transition-state theory on optB88-vdW//r²SCAN+rVV10 (no better than guessing on published processes) gives the initial uptake of RuO4 after the inhibitor pyridine (100 Pa; a full layer wherever it stays) on bare TiN(100) substrate compared with an amorphous Si3N4 substrate exposing 4.3 NH2 and 4.3 NH sites per nm² (gas-phase precursor at a pressure of 10 Pa) (remark: r2SCAN+rVV10 missed its lab check on sticking probabilities; first steps on ideal surfaces, not a film's selectivity; one patch of a glass that a learned potential made; the limits are for a further step that takes 1 s or no time; the slab has a lower form; this approach missed its lab check on selectivity; uptake on TiN(100) may be too high) a lower limit of log10 of the uptake rate on TiN(100) over that on Si3N4 (350 °C) of 6.7 and a upper limit of log10 of the uptake rate on TiN(100) over that on Si3N4 (350 °C) of 8.4.